{"formula": "otherwise clean GaAs(111)B-2×2", "case": "reaction C2H5* → C2H5(g) (desorption of a radical) at a surface As adatom, an adjacent As free of adsorbates, cell area 1.66 nm²", "xc": "r²SCAN+rVV10", "length of the As-C bond before it breaks [Å]": 2.01}